Q: What does DFT-r2SCAN give for Al$_2$TiHf$_3$C$_2$ (P3m1) (-0.75% biaxial strain in the (10-10) plane)?
A: The volume is 15.7 Å³ per atom.

Q: What does PBE+D3(BJ) give for AlAuI$_4$ (R$\bar{3}$m)?
A: The density of states within about 0.2 eV of the Fermi level is 0.906 states/eV per atom.